compound & symmetry & functional & remark & magnetization M [Bohr magnetons per atom] \\
\hline
VCrBC & Cmcm & r²SCAN & - & 0.0 \\
Co2Sc2Se5 & P-1 & r2SCAN+rVV10 & - & 0.0 \\
monoclinic CoTi$_3$Se$_6$S$_2$ & C2/m, No. 12 & r2SCAN+rVV10 & - & 0.0 \\
tetragonal Ti$_2$SnO$_5$ & I4mm, No. 107 & r2SCAN+rVV10 & - & 0.0 \\
tetragonal K$_4$Mg$_2$OsTaO$_6$F$_6$ & P4/nmm, No. 129 & r2SCAN+rVV10 & - & 0.0 \\
monoclinic CaFeVO$_5$ & C2/c, No. 15 & r2SCAN+U & - & 0.0 \\
trigonal ZrTaV$_2$Se$_6$ & P3, No. 143 & r2SCAN+rVV10 & the magnetic order is undecided & 0.0 \\
monoclinic ZnNi$_3$S$_4$ & C2, No. 5 & r2SCAN+rVV10 & - & 0.0 \\
orthorhombic ZnHfRuO$_6$ & Pnc2, No. 30 & r²SCAN & the magnetic order is undecided & 0.2 \\
rhombohedral Y$_2$Mn$_3$Se$_3$Br$_6$ & R3c, No. 161 & r²SCAN & the magnetic order is undecided & 0.0 \\
Rb3SbTe4 & R3c & r2SCAN+rVV10 & - & 0.0 \\
orthorhombic ZnTi$_2$GeS$_6$ & Pmn2$_1$, No. 31 & r2SCAN+rVV10 & - & 0.0 \\
rhombohedral Ni$_2$Cu$_3$ & R$\bar{3}$m, No. 166 & r²SCAN & the magnetic order is undecided & 0.0 \\
wurtzite manganese monoxide & - & HSE & - & 0.0 \\
trigonal Fe$_4$In$_2$O$_9$ & P$\bar{3}$c1, No. 165 & r²SCAN & - & 0.0 \\
orthorhombic Ti$_{17}$CrAl$_6$ & Amm2, No. 38 & r²SCAN & - & 0.0 \\